Computed values

CdGaAsPo (P3m1) by r²SCAN -> bulk elastic modulus 46 GPa